NdPbTlBr₆ (P3̄1c)
functional: r2SCAN+rVV10 shifted to the HSE06 gap
remark: 4f levels left out
direct absorption onset at α = 1 μm⁻¹: 4.39 eV
calculated optical absorption onset relative to Eg: 0.14 eV
direct absorption onset at α = 10 μm⁻¹: 4.62 eV
direct-transition absorption coefficient α(589 nm): 0.00 per μm
ideal solar conversion efficiency of a 0.5 micron thick PV cell without phonon-assisted absorption: 0.0 %

YTeAt (Pmmn)
functional: r2SCAN shifted to the HSE06 gap + spin-orbit coupling
calculated optical absorption onset relative to Eg: 0.73 eV
direct absorption onset at α = 10 μm⁻¹: 2.50 eV
direct-transition absorption coefficient α(589 nm): 0.50 per μm
ideal solar conversion efficiency of a 0.5 micron thick PV cell without phonon-assisted absorption: 13.1 %